Computed values

According to DFT-HSE06, P on the N site (P_N) in AlN (aluminum nitride) (in its lowest form at each charge) (remark: not checked against measurements) has a relaxation volume in charge state +2 with the Fermi level at the valence band maximum of 13.7 Å3, a relaxation volume (charge state +2, electron reservoir at the CBM) of 27.7 Å3, a linear strain dependence of the formation energy under in-plane biaxial tension on (001), defect charge +2, Fermi level pinned at the valence band edge of -177 meV/%, a strain derivative of the defect formation energy for uniaxial stress along [100] (tensile strain positive), charge state +2, E_F at the VBM, minimum over defect orientations of -93 meV/% and a maximum strain derivative of the defect formation energy over orientations, uniaxial tension along [100], charge state +2, Fermi level at the VBM of -48 meV/%.
At the harmonic transition-state theory on RPBE//rev-vdW-DF2 level, the reaction CCH2CHCCCH2CHC* + O* → CCHCH2CCCHCHC* + OH* on Ir(111) shows a lg(k_f/s⁻¹) at 200 °C, site-normalised, unit coverages of 1.6, a lg(k_f/s⁻¹) at 300 °C, site-normalised, unit coverages of 3.7, a lg(k_f/s⁻¹) at 400 °C, site-normalised, unit coverages of 5.1 and a log10 k_b (s⁻¹ per site, unit coverages) at 300 °C of 2.5.
At the scalar-relativistic PBE0 level, a free pair of neutral scandium and zinc atoms (lowest electronic state found, relative to the separate atoms) (remark: not checked against measurements) shows an energy relative to the separated atoms at R = 0.5 Å of 1132.0 eV, an energy relative to the separated atoms at R = 0.6 Å of 595.4 eV, an energy relative to the separated atoms at R = 0.7 Å of 339.9 eV, an energy relative to the separated atoms at R = 0.8 Å of 208.3 eV, an energy relative to the separated atoms at R = 0.9 Å of 133.2 eV and an energy relative to the separated atoms at R = 1 Å of 86.63 eV.
According to vdW-DF2, adsorbed AlCl3 on bare Ag(111) (coverage 0.87 per nm², intact) (remark: the same calculation in r2SCAN+rVV10 missed its lab check; counts from the monomer, though the vapour can be largely dimers) has a binding energy to the surface (negative if bound) of -0.63 eV.
At the scalar-relativistic r2SCAN level, a free pair of neutral niobium and bismuth atoms (lowest electronic state found, spin-unrestricted) shows a net number of unpaired spins at a separation of 1.6 Å of 4, a net number of unpaired spins at a separation of 1.8 Å of 4, a net number of unpaired spins at a separation of 2 Å of 2 and a net number of unpaired spins at a separation of 2.2 Å of 2.
According to HSE06 on r2SCAN geometries, an In atom (bonded to 5 O; 3.47 Å from the defect) at interstitial H (charge -1; as H on metal; nearest metals Zn at 1.7 Å, In at 1.9 Å, Zn at 2.3 Å, In at 2.7 Å and In at 3.3 Å) in amorphous 3:1:1 indium-gallium-zinc oxide (remark: such values missed their lab check, which had only other elements; a learned potential made the glass; usually not the lowest form at this charge; includes a lasting rearrangement of the glass) has a ¹¹⁵In quadrupole coupling C_Q (eQV_zz/h) of 213 MHz.
At the r2SCAN-D4//ωB97X-D3(BJ) level, Cl⁺ fragment ion production via e⁻ + FeOCl → FeO + Cl⁺ + 2e⁻ in the gas phase (remark: not checked against measurements; a ground state's spin is unsure) shows a thermodynamic energy threshold E_thr at 0 K of 17.06 eV.
At the DFT-r2SCAN level, a self-supporting film (orientation (10-10), thickness 0.51 nm) of WC (tungsten carbide) [P-6m2, hexagonal] (4 atomic layers, unlike faces with the top one C-terminated, 300 K, current along [0001]) (remark: not checked against measurements; magnetic here, unlike the bulk, perhaps spuriously; functionals differ widely on its moments) shows a ballistic Landauer conductance per unit width at μ − E_F = -0.2 eV of 6.35 G₀/nm, a ballistic Landauer conductance per unit width at μ − E_F = -0.1 eV of 6.96 G₀/nm, a ballistic Landauer conductance per unit width at μ − E_F = +0.1 eV of 7.22 G₀/nm and a ballistic Landauer conductance per unit width at μ − E_F = +0.2 eV of 7.17 G₀/nm.